r2SCAN+D3(BJ) run on Sn3Zr2S10 (No. 164), V_Sn× (site 1 of 2), 45-atom supercell, referenced to the pure elements finished: formation energy E_f = 3.60 eV
DFT-LDA run on Co2YSi2 (No. 139), Co_Si×, 25-atom supercell, referenced to the pure elements (remark: doubtful: it includes the strain energy of another functional's geometry) finished: formation energy E_f = 2.52 eV
MACE-MPA-0+D3(BJ) (machine-learned potential) run on Hf4TiS10 (P-3m1), neutral S vacancy (site 2 of 5), 45-atom cell, from the pure elements finished: formation energy E_f = 1.79 eV
SevenNet-l3i5 (machine-learned potential) run on YPd5Te (P4/mmm), neutral Y interstitial, 28-atom cell, from the pure elements finished: formation energy E_f = -1.04 eV